First-principles data

Within PBEsol, NaPbMnH₆ in F4̄3m, No. 216 is found to have a ΔEf of 0.05 eV/atom.

Within RPA@PBEsol, Hf3TaNi4 in P4/mmm (remark: doubtful: it includes the strain energy of another functional's geometry) is found to have a ΔEf of -0.31 eV/atom.